At the r²SCAN+rVV10 level, the reaction 1/2 S2(g) → S(surface) on S adsorbed on clean Mo(110), coverage 7.2 nm⁻² (0.84 nm² surface cell) (remark: this method missed its lab check) shows a mean reaction energy (from zero up to this coverage) of -3.82 eV and a mean reaction energy (from 4.8 per nm² up to this coverage) of -3.48 eV. At the r2SCAN level, polar orthorhombic (Pca21) Hf₀.₅Zr₀.₅O₂ with Sc on 6.25% of the cation sites and compensating vacancies on 1.56% of the O sites ((001) film with ε_xx = ε_yy = +2% in the film plane, one Hf₁₅Zr₁₅Sc₂O₆₃ SQS supercell, homogeneous reversal, former spacer layers carrying the polarization afterwards and former polar layers acting as spacers) (remark: the same calculation in r2SCAN+rVV10 missed its lab check; real films switch at far lower fields) shows an intrinsic coercive field from the path's steepest slope (forward) of 27.9 MV/cm and an intrinsic coercive field from the path's steepest slope (backward) of 24.6 MV/cm. At the r2SCAN level, interstitial Co in m-HfO₂ (net spin moment: 2 μB for charge +3, 1 μB for charge +2) (remark: the host also self-traps holes; such barriers missed their lab check, and real ones can be far lower) shows a classical capture barrier from the configuration-coordinate curves (hole capture at charge +2) of 0.01 eV and a Marcus capture barrier (hole capture at charge +2) of 0.01 eV. At the r²SCAN-D4//ωB97X-D3(BJ) level, gaseous Mg(OH)(OMe) (name: hydroxo(methoxo)magnesium) (remark: not checked against measurements) shows a vertical ionization energy of 9.05 eV, an adiabatic ionization energy of 8.89 eV, an adiabatic electron affinity of 0.49 eV and an anion vertical detachment energy of 1.04 eV. At the PBE0-D3(BJ)//ωB97X-D3(BJ) level, gaseous AlMe (name: methylaluminium) shows a vertical ionization energy of 7.68 eV and an adiabatic ionization energy of 7.65 eV. According to r²SCAN-D4//ωB97X-D3(BJ), the gas-phase dissociative ionization e⁻ + W(tBu)Cl5 → W(tBu)Cl4⁺ + Cl + 2 e⁻ (remark: not checked against measurements; a ground state's spin is unsure) has a thermochemical threshold energy at 0 K of 9.78 eV. At the transition-state theory on HSE06-D3(BJ)//r²SCAN+rVV10 level, tricarbonyl(trimethylenemethane)ruthenium adsorbed on a full inhibitor layer of benzotriazole (bound by benzotriazole + OH* → C6H4N3* + H2O; 2.1 per nm²) on amorphous SiO2 with 4.1 OH per nm² (1.45 nm² cell, gas at 10 Pa) (remark: not checked against measurements; one patch of a glass that a learned potential made; the slab has a lower form; with estimated vibrations) shows a log10 of the equilibrium fractional coverage by the intact molecule, ignoring reactions (250 °C) of -6.3. At the transition-state theory on HSE06-D3(BJ)//r²SCAN+rVV10 with a CCSD(T) cluster correction level, the etch step (*C)3SiH + NF2(g) → (*C)3Si• + NHF2(g) (NF2• taking H) on 4H-SiC(0001):H (1 H per top Si) (0.98 nm² surface cell) (remark: this method missed its lab check on barriers; on the hexagonally stacked one of this polytype's two terraces; semilocal DFT tends to lower or remove radicals' barriers; the products lie above the transition state) shows a log10 of the rate of crossing the barrier in s⁻¹ (from the gas at 1 Torr, per free site, 25 °C) of -13.0, a log10 of the rate of crossing the barrier in s⁻¹ (from the gas at 1 Torr, per free site, 250 °C) of -6.3, a log10 of the rate of crossing the barrier in s⁻¹ (from the gas at 1 Torr, per free site, 600 °C) of -2.5 and a log10 of the rate constant of crossing the barrier in s⁻¹ (from the adsorbed state, 25 °C) of -4.3.